Simulation summary

## a-In–Ga–Zn–O with cation ratio In:Ga:Zn = 4:2:3, O atom (of a hydroxyl; neighbours Ga at 1.89 Å (which has 5 O), Zn at 1.93 Å (4 O); H at 0.995 Å; 0.99 Å from the defect) at interstitial H (charge +1; as a hydroxyl; nearest metals Ga at 2.3 Å, Zn at 2.4 Å, Ga at 2.8 Å, In at 3.1 Å and Zn at 3.2 Å), smeared by 1 eV, energy axis anchored to the peak position measured for ZnO
r2SCAN with a full core hole results
remark: not checked against measurements; a learned potential made the glass
absorption cross-section at the only O K-edge peak: 1.48 Mb

## polar orthorhombic hafnium(IV) oxide [Pca21, No. 29], Ti–O defect pair (Ti_Hf–O_i), charge +1, spin 1/2, about C1 symmetry, nucleus: O with 1 O at 1.31 Å, 1 Ti at 2.05 Å and 1 Hf at 2.25 Å, part of the defect, 1.31 Å from the atom with the most spin
HSE06 results
remark: this charge is never the stable one; the electron may be partly the host's own
¹⁷O isotropic hyperfine coupling constant: -34.8 MHz
¹⁷O dipolar hyperfine coupling T (A∥ = a_iso + 2T): -69.4 MHz
¹⁷O C_Q: -13.6 MHz
asymmetry parameter η: 0.61
local spin population from Voronoi analysis: 0.384 electrons
site-projected net spin of s character (PAW sphere): 0.006 electrons

## a-In–Ga–Zn–O with cation ratio In:Ga:Zn = 3:1:1, O atom (neighbours In at 2.15 Å (which has 5 O), In at 2.17 Å (5 O), In at 2.27 Å (6 O), In at 2.38 Å (6 O); 2.65 Å from the defect) at an O vacancy (charge +2; the missing O was bonded to 4 In; nearest metals In at 2.2 Å, In at 2.4 Å, In at 2.5 Å, In at 2.8 Å and Zn at 3.3 Å), smeared by 1 eV, energy axis anchored to the peak position measured for ZnO
r2SCAN with a full core hole results
remark: such values missed their lab check; a learned potential made the glass; includes a lasting rearrangement of the glass
X-ray absorption onset E_onset at the O K edge (0.25 Mb criterion): 531.47 eV
center of mass of the O K-edge XAS spectrum between 528 and 548 eV: 537.80 eV
O K-edge NEXAFS peak position (1st of 3): 533.4 eV
photon energy of O K-edge absorption peak 2 of 3: 536.9 eV
O K-edge absorption peak energy (3rd of 3 peaks): 538.6 eV

## V2AlC (vanadium aluminium carbide) [P63/mmc, No. 194], Ga interstitial defect (Ga_i)
r²SCAN results
remark: not checked against measurements
E_sol(Ga) vs. bulk Ga: 3.13 eV

## 1H-WSe2 monolayer (free-standing) with two nearest-possible Se vacancies on opposite faces, plus one S atom, at the transition state for permeation
HSE06-D3(BJ) on r2SCAN+rVV10 geometries results
remark: bonds of the sheet break open
total magnetic moment: 2 Bohr magnetons
theoretical band gap at Γ for a periodic sheet of 79 atoms: 1.49 eV

## Ni2Si (dinickel silicide) [Pnma, No. 62], S interstitial defect (S_i), alternative low-energy site, S coordinated by 4 Ni and 2 Si, host Si displaced off lattice sites, 1.04 Å from the nearest ideal Si site
r²SCAN results
remark: rough, from a coarse k-mesh
V_rel: 21.4 Å^3

## ZrSiO4 (zirconium(IV) silicate) [I41/amd, No. 141], Ni interstitial migration, path: the lowest for long-range travel along one line, charge +2
HSE06 results
remark: not checked against measurements
diffusion barrier: 0.74 eV
migration volume (positive if pressure raises the barrier): 2.6 Å^3

## borophosphosilicate glass with three B and two P to 14 Si (modelled as Si28B6P4O75), reaction P=O + H2 → P(H)-OH of one molecule with one P=O bond, lowest found in a search over such bonds
rev-vdW-DF2 on r2SCAN+rVV10 geometries results
remark: barely checked against measurements; the glass is a bond-switching model; probably about 0.2 eV too low, to judge by coupled cluster on molecules
relative TS energy ΔE_TS (w.r.t. the gas-phase reactant and guest-free glass): 1.41 eV

## TiN (titanium(III) nitride) [Fm-3m, No. 225], La substitutional on Ti (La_Ti), chemical-potential range limited by precipitation of the pure elements or by vacancies forming spontaneously, without other compounds as competing phases
optB86b-vdW on r2SCAN geometries results
remark: not checked against measurements
solution energy of La under Ti-rich conditions, relative to bulk La: 3.85 eV
solution energy of La under N-rich conditions, relative to bulk La: 1.34 eV

## gaseous Rh(CH3S)F5
ωB97X-D3(BJ) results
remark: spin-contaminated; a ground state's spin is unsure; a species has a lower, rearranged form
electric dipole moment: 7.67 D

## a-In–Ga–Zn–O with cation ratio In:Ga:Zn = 1:2:1, hydroxyl's O at interstitial H (charge +1)
r2SCAN with a full core hole results
remark: such values missed their lab check; a learned potential made the glass; some sites include a lasting rearrangement of the glass
1σ spread of the O K-edge absorption centroid over 32 sites: 0.25 eV
O K-edge XAS centroid (528–548 eV, 1 eV broadening, calibrated to the measured ZnO peak, averaged over the 8 O sites bonded to 2 Ga): 539.50 eV
O K-edge XAS centroid (528–548 eV, 1 eV broadening, calibrated to the measured ZnO peak), averaged over the 5 sites bonded to 1 Ga and 1 Zn: 539.49 eV
O K-edge XAS centroid (528–548 eV, 1 eV broadening, calibrated to the measured ZnO peak), averaged over the 3 sites bonded to 2 In and 1 Zn: 539.14 eV
O K-edge XAS centroid (528–548 eV, 1 eV broadening, calibrated to the measured ZnO peak), averaged over the 5 sites bonded to 1 In and 1 Ga: 539.62 eV
centre of gravity of the oxygen K-edge absorption spectrum over 528–548 eV, with 1 eV broadening and calibration to the measured peak of ZnO, averaged across the 3 sites with 1 In, 1 Ga and 1 Zn as bonded neighbours: 539.55 eV

## surface step SiH3CH3* → CH3* + SiH3* on Si-terminated tetragonal WSi2(112) with a preadsorbed Br coverage of 6.4 nm⁻², surface cell area 1.24 nm²
RPBE//rev-vdW-DF2 results
remark: the surface itself rearranges; the layer has a lower arrangement that the search missed; the layer rearranges into a higher form than its reference, and a lower one may exist; only an estimate, as no saddle converged; the reactant is unbound in this method, so this means little
barrier height from the adsorbed reactant to the transition state: 3.52 eV